Computed values

TaWSe2Te2 [P-6m2], aluminum incorporated on the tungsten sublattice, 1 of 4 replaced by SevenNet-l3i5 (machine-learned potential) (remark: doubtful: it includes the strain energy of another functional's geometry) → ΔE_sub 0.73 eV
Sr2HfZrO6 [P4/mbm], neutral hafnium vacancy defect, 40-atom supercell by DFT (PBE) → mean radial shift ⟨Δr⟩ of the defect's first neighbours (negative if inward) 0.080 angstrom, largest host-atom relaxation distance 0.221 angstrom